First-principles data

Formula	Space group	System	lab value	Theory	Remark	Theoretical band gap [eV]
CGe3Si2	No. 44	+1% equibiaxial strain in (001), other strain components zero	-	HSE	doubtful	0.27
Cd5MgTe6	No. 21	-	-	r²SCAN	-	1.46
Mg4SSe2Te	No. 115	-	-	PBEsol+D3	-	1.79
strontium stannate	No. 63	-	SrSnO3 (orthorhombic perovskite, Pnma): band gap 4.27 eV (indirect)	HISS	-	5.44